First-principles data

[GGA-PBEsol] Co2MoNi (space group Pmm2), lattice parameters set to MnCo2Ni values: net moment = 0.42 μB/atom